First-principles data

TaVO5 (space group Pnma), As substituting for O (site 1 of 4), 1 in 20 by r2SCAN meta-GGA -> ΔE_sub 6.73 eV
TaCo₂Al (space group Fm-3m), Ni-for-Co substitution, 1 in 16 by GGA-PBEsol -> ΔE_sub 0.15 eV
Cu₂ZnSiS₂Te₂ (space group C2), Br-for-S substitution, 1 in 8 by r2SCAN meta-GGA -> ΔE_sub 1.54 eV
Sr₃CoZnO₆ (space group R-3c), In-for-Zn substitution, 1 in 4 by GGA-PBEsol -> ΔE_sub -0.96 eV
GeBiTe₃ (space group P-1), Si-for-Ge substitution, 1 in 6 by r2SCAN+SOC (remark: doubtful: it includes the strain energy of another functional's geometry) -> ΔE_sub 0.33 eV
In2GaP3 (space group Pmm2), As substituting for P (site 4 of 4), 1 in 12 by DFT-LDA (remark: doubtful: it includes the strain energy of another functional's geometry) -> ΔE_sub 0.14 eV
ZrIrSn (space group P-62c), Cd-for-Sn substitution, 1 in 12 by PET-MAD-S 1.6 (machine-learned potential) -> ΔE_sub 1.07 eV
SrMgH4 (space group Cmc21), Ba substituting for Sr, 1 in 8 by SevenNet-0 (machine-learned potential) -> ΔE_sub -0.06 eV
Ti₄Nb₄Rh (space group I4/mmm), Ta-for-Nb substitution, 1 in 12 by GGA-PBEsol -> ΔE_sub 0.09 eV
Ga6As5Sb (space group Pmm2), Sn substituting for As (site 2 of 3), 1 in 20 by r2SCAN+SOC (remark: doubtful: it includes the strain energy of another functional's geometry) -> ΔE_sub 1.59 eV
Bi₃Te₂S (space group P-3m1), B-for-S substitution, 1 in 6 by mBEEF (remark: doubtful: it includes the strain energy of another functional's geometry) -> ΔE_sub 4.34 eV
hexagonal tricopper phosphide, S-for-P substitution, 1 in 6 by PET-OMAD-S (machine-learned potential) -> ΔE_sub 0.45 eV